compound  symmetry  theory  remark  highest optical phonon frequency at Γ [cm-1]
tetragonal In2BSb3  I-4m2, tetragonal  LDA  without LO-TO splitting  466